crystal; functional; remark; substitution energy (Ag taken from solid Ag, Si returned to solid Si) [eV]; segregation energy (from the like site 4.5 Å deep, negative if this site is favored) [eV]
Ag in place of one Si atom in the top plane of the Si-terminated hexagonal MoSi2(10-11) surface; rev-vdW-DF2; this method missed its lab check on pure metals; 1.06; -1.36